Calculated properties

r2SCAN-D4//ωB97X-D3(BJ) predicts that the gas-phase oxidative addition IrH(PF3)3 + H2O → IrH2(OH)(PF3)3 (remark: the same calculation in ωB97M-V missed its lab check on activation energies) has an enthalpy of activation at 298 K (singlet pathway, from separated reactants) of 78.8 kJ mol⁻¹.
PBE0-D3(BJ)//ωB97X-D3(BJ) gives the protonolysis reaction SiF4(g) + (CH3)3CNH2(g) → SiF3NHC(CH3)3(g) + HF(g) (remark: the same calculation in ωB97M-V missed its lab check on activation energies) an enthalpy of activation at 298 K (singlet pathway, from separated reactants) of 79.5 kJ mol⁻¹.
ωB97M-V//ωB97X-D3(BJ) gives the protonolysis reaction VOCl3(g) + HCOOH(g) → VO(HCOO)Cl2(g) + HCl(g) (remark: this method missed its lab check on activation energies) an enthalpy of activation at 298 K (singlet pathway, from separated reactants) of 27.1 kJ mol⁻¹.
ωB97M-V//ωB97X-D3(BJ) gives the protonolysis reaction GaClF2(g) + HCl(g) → GaCl2F(g) + HF(g) (remark: this method missed its lab check on activation energies; the saddle lies below the separated products) an enthalpy of activation at 298 K (singlet pathway, from separated reactants) of -30.4 kJ mol⁻¹.